First-principles data

Task: estimate the r2SCAN+rVV10 result for perovskite CaTiO3 with 3 Zr for Ti in 8 formula units (one quasi-random cell, stress-free, space group P1) (remark: not checked against measurements).
Answer: O character of the VBM 0.96, proportion of the conduction band edge derived from titanium states 0.92 and proportion of the conduction band edge derived from oxygen states 0.06

Task: estimate the DFT (r2SCAN) result for an O atom (bonded to 1 In and 3 Zn; 3.50 Å from the defect) at interstitial H (charge +1; as a hydroxyl; nearest metals Zn at 2.4 Å, Zn at 2.5 Å, Zn at 2.5 Å, In at 2.7 Å and Ga at 2.9 Å) in InGaZnO₄ (amorphous) (remark: not checked against measurements; a learned potential made the glass; without the cell's charged background, about 0.2 eV higher per unit of positive charge; with the core hole its sign may differ).
Answer: initial-state O 1s core-level binding energy shift relative to the O average in the defect-free film 0.24 eV and O 1s binding energy shift in the initial-state approximation, relative to the same atom without the defect 0.14 eV